At the HSE06+D3 level, triclinic C4H12Sb10S8 (P-1) (at p = 2 GPa) (remark: doubtful: the cell isn't fully relaxed) shows a calculated Eg (direct) of 1.571 eV.